Simulation summary

orthorhombic lanthanum indium oxide (001) surface [Pnma, #62], O termination above 2 O and La
functional: r2SCAN
unoccupied surface-state position below the conduction band edge: 0.95 eV
direction-averaged surface stress (tensile positive): 3.3 N/m

rhombohedral BiLa3O6 (21-34) surface [R-3, #148], LaO2 termination above La
functional: r2SCAN
unoccupied surface-state position below the conduction band edge: 0.65 eV
direction-averaged surface stress (tensile positive): -0.1 N/m

BaAl4Sb2O12 [I4/m], (110) surface, ending in half a plane of Ba over 3 O
functional: r2SCAN
unoccupied surface-state position below the conduction band edge: 0.93 eV
direction-averaged surface stress (tensile positive): 1.7 N/m

AgZnScF6 [P-31c], (10-10) surface, ending in Zn (out of ZnSc) over half a plane of F, half a plane of F, Sc (out of ZnSc) and Ag2F4
functional: r2SCAN
unoccupied surface-state position below the conduction band edge: 0.39 eV
direction-averaged surface stress (tensile positive): -0.2 N/m

YZnPO [R-3m], (10-11) surface, ending in Zn over P and O
functional: r2SCAN
unoccupied surface-state position below the conduction band edge: 1.10 eV
direction-averaged surface stress (tensile positive): 0.3 N/m

WO3 [P-421m], (001) surface, ending in half a plane of O over W
functional: r2SCAN
unoccupied surface-state position below the conduction band edge: 0.42 eV
direction-averaged surface stress (tensile positive): 3.4 N/m

příbramite (copper antimony diselenide) [Pnma, #62], (102) face, Se termination above 2 Cu
functional: r2SCAN+rVV10
unoccupied surface-state position below the conduction band edge: 0.23 eV
direction-averaged surface stress (tensile positive): -0.2 N/m

orthorhombic MgO4ZnZr (101) surface [Imma, #74], half a plane of Mg termination above Zn
functional: r2SCAN
unoccupied surface-state position below the conduction band edge: 0.58 eV
direction-averaged surface stress (tensile positive): -1.6 N/m

monoclinic Mg2O4Zr (20-1) surface [C2/m, #12], O termination above Mg
functional: r2SCAN
unoccupied surface-state position below the conduction band edge: 0.30 eV
direction-averaged surface stress (tensile positive): -0.5 N/m

orthorhombic Ca3MnN3 (001) surface [Cmcm, #63], Ca3MnN3 termination above Ca3MnN3
functional: r2SCAN
unoccupied surface-state position below the conduction band edge: 0.25 eV
direction-averaged surface stress (tensile positive): 1.1 N/m

orthorhombic AsMg2N3 (100) surface [Cmc2_1, #36], Mg termination above N
functional: r2SCAN
unoccupied surface-state position below the conduction band edge: 0.37 eV
direction-averaged surface stress (tensile positive): 1.2 N/m

monoclinic manganese antimony telluride (010) surface [C2/m, #12], MnSb2Te4 termination above MnSb2Te4
functional: r2SCAN+rVV10
unoccupied surface-state position below the conduction band edge: 0.14 eV
direction-averaged surface stress (tensile positive): 0.4 N/m

tetragonal BaO3Pd2 (101) surface [I4_1/amd, #141], half a plane of Pd termination above BaO
functional: r2SCAN
unoccupied surface-state position below the conduction band edge: 1.04 eV
direction-averaged surface stress (tensile positive): 0.6 N/m

monoclinic C15H15Cl5Cu5N3S3 (010) surface [Cm, #8], H termination above H, CN, C2H2 and Cl
functional: r2SCAN+rVV10
unoccupied surface-state position below the conduction band edge: 0.43 eV
direction-averaged surface stress (tensile positive): 0.2 N/m

Cs3TiCl6 [C2/c], (100) surface, ending in half a plane of TiCl2 over Cl
functional: r2SCAN+U+rVV10
unoccupied surface-state position below the conduction band edge: 0.83 eV
direction-averaged surface stress (tensile positive): -0.1 N/m

rhombohedral AsLaOZn (10-11) surface [R-3m, #166], Zn termination above As and O
functional: r2SCAN
unoccupied surface-state position below the conduction band edge: 0.57 eV
direction-averaged surface stress (tensile positive): 0.3 N/m